Computed values

tetragonal HfNbC₂ in P4/mmm by DFT-PBEsol → lattice parameter a 3.201 Å, lattice parameter c 4.516 Å
orthorhombic ordered SnS₀.₅Se₀.₅ in Amm2 by rev-vdW-DF2 → lattice parameter a 4.195 Å, lattice parameter b 4.188 Å, lattice parameter c 11.63 Å, D_calc 5.663 g/cm3, mean nearest-neighbour distance 2.670 Å, average interlayer spacing 5.816 Å
tetragonal Pb₂AlTaO₆ in P4/mmm by DFT-PBEsol → lattice parameter a 3.944 Å, lattice parameter c 7.813 Å, D_calc 9.814 g/cm3, mean nearest-neighbour distance 2.082 Å, avg. distance from Ta to its 6 NNs 1.976 Å
tetragonal CsAlO₂ in I4₁/amd, germanium-for-aluminum substitution, 1-in-8 doping, with -1% equibiaxial strain parallel to (001) by DFT-PBEsol → lattice parameter a 5.685 Å, lattice parameter c 8.412 Å, average of the 4 shortest interatomic distances from the doping site 1.872 Å, relative variation of the volume per atom 2.198 %